Computed values

At the HSEsol level, Co$_2$Ga$_2$Se$_5$ [P-3m1, #164] (in the unit cell of Mn$_2$Ga$_2$Se$_5$) shows a net magnetic moment μ of 0.22 Bohr magnetons per atom.
According to HSE, Fe$_{14}$AlGa [Cmmm, #65] has a net magnetic moment μ of 2.48 Bohr magnetons per atom.
At the LDA level, CoAu$_5$ [C2/m, #12] shows a net magnetic moment μ of 0.29 Bohr magnetons per atom.
According to PBEsol+SOC, VRuCoNi [Pmmm] (on the lattice of VRuCoPt) has a net magnetic moment μ of 0.32 Bohr magnetons per atom.
According to PBEsol+SOC, Rh$_3$Ag$_2$In [P4/mmm, #123] has a net magnetic moment μ of 0.21 Bohr magnetons per atom.
At the BEEF-vdW level, CoNiPt2 [Pmmm] (Pmmm order with 50% unlike pairs) shows a net magnetic moment μ of 0.81 Bohr magnetons per atom.
At the HSE03 level, MnPtPd$_2$ [P4/mmm, #123] shows a net magnetic moment μ of 1.28 Bohr magnetons per atom.
At the HISS level, La$_3$Mn$_2$N$_3$P$_2$ [I4/mmm, #139] shows a net magnetic moment μ of 0.40 Bohr magnetons per atom.
At the HSE level, FePt$_2$ [I4$_1$/amd, #141] (collinear AFM, moments changing sign from one (110) plane to the next) shows a net magnetic moment μ of 0.00 Bohr magnetons per atom.
According to HISS, MnFeNi$_4$Ga$_2$ [P4/mmm, #123] has a net magnetic moment μ of 1.15 Bohr magnetons per atom.
At the r²SCAN level, CsCoBr$_3$ [Pm-3m, #221] (remark: not the ground state) shows a net magnetic moment μ of 0.58 Bohr magnetons per atom.
At the r²SCAN level, PuOs$_2$ [P6$_3$/mmc, #194] (remark: doubtful) shows a net magnetic moment μ of 1.36 Bohr magnetons per atom.